Simulation summary

## α-cristobalite SiO2(101) with 4.9 single silanols per nm², etch step H(g) → H (on its neighbour O), with none of the surface's bonds parted (the first reaction of H• near the Si-O back bond of (*O)2(*S)SiF; S in place of one of the site's O neighbours), 1.63 nm² cell
ωB97M-V//r2SCAN+rVV10 with a CCSD(T) cluster correction results
remark: not checked against measurements
adsorption energy before reaction (negative if bound): 0.03 eV